1. HgCd₅S₃Se₃ (space group P3m1): DFT (PBEsol) calculated bandgap energy 0.24 eV
2. KNa₂POS₃ (space group Cm), +3% biaxial strain in the (001) plane: DFT (PBEsol) (remark: without LO-TO splitting) highest Γ-point phonon frequency 999 cm^-1
3. Rb2MoOBr5 (space group I4mm): hybrid DFT (HSE06) cell volume per atom 33.5 Å^3/atom
4. CaAl₂B₂O₇ (space group R32), at 8 GPa: DFT (PBEsol) cell volume per atom 12.2 Å^3/atom
5. MoPt (space group P4/mmm): HSE12s calculated bandgap energy 0.00 eV
6. CsKGa₂Pb₂ (space group P4mm): DFT (PBEsol) cell volume per atom 34.0 Å^3/atom
7. As₂S₃ (space group C2/m): DFT (LDA) calculated bandgap energy 0.69 eV; vs experimental value: As2S3 (amorphous): optical gap = 2.4 eV (optical absorption and photoconductivity)
8. Nb₄WC₂N₃ (space group P6̄m2): DFT (r2SCAN) cell volume per atom 10.9 Å^3/atom
9. Cd₆S₂Te₃Se (space group Cm): hybrid DFT (HSE06) calculated bandgap energy 0.96 eV
10. NaAg4Cl5 (space group I4/mmm): DFT (PBEsol) compression modulus 49 GPa
11. SnGe4Si7 (space group P3m1): GFN1-xTB (tight binding) frequency of the lowest Γ-point optical mode (negative values denote imaginary frequencies) 30.97 cm^-1
12. VSn2S3Se3 (space group R3), -1.2% biaxial strain in the (0001) plane: HSE06+D3(BJ) cell volume per atom 21.4 Å^3/atom